Simulation summary

Experiment gives Ti2O3 (R-3c) a band gap of 0.1 eV. According to GGA-PBEsol, corundum-type Ti<sub>2</sub>O<sub>3</sub> [R-3c, no. 167] has a calculated bandgap energy of 0.0 eV.
According to r²SCAN, MnNi<sub>23</sub>Sn<sub>8</sub> [Amm2, no. 38] has an E<sub>f</sub> of -0.1 eV/atom.